formula & symmetry & functional & volume [Å³/atom] \\
\hline
LaY$_3$Ag$_2$ & No. 123 & MACE-MPA-0 (machine-learned potential) & 27.8 \\
TaNiGa & No. 107 & PET-OMat-S (machine-learned potential) & 14.3 \\